Computed values

formula, system, method, remark, result
GaSb (F-43m) with Hg replacing 3.12% of the Ga atoms (5.5×10²⁰ cm⁻³), "periodic array of neutral dopants, at the undoped r2SCAN+rVV10 lattice, no spin-orbit coupling", LAK on r2SCAN geometries, the same calculation in HSE06 missed its lab check, rise of the absorption edge (undoped host with as many holes in rigid bands) 0.471 eV; optical effective mass (undoped host with as many holes in rigid bands) 0.325 m_e; unscreened plasma energy (undoped host with as many holes in rigid bands) 1.53 eV
"In-doped MgZnO₂ (Pmc2₁), 12.5% In_Zn, 2.6×10²¹ cm⁻³", "ordered alloy, periodic array of neutral dopants, at the undoped r2SCAN lattice, no spin-orbit coupling", LAK on r2SCAN geometries, the same calculation in HSE06 missed its lab check, rise of the absorption edge (undoped host with as many electrons in rigid bands) 1.577 eV; optical effective mass (undoped host with as many electrons in rigid bands) 0.596 m_e; unscreened plasma energy (undoped host with as many electrons in rigid bands) 2.47 eV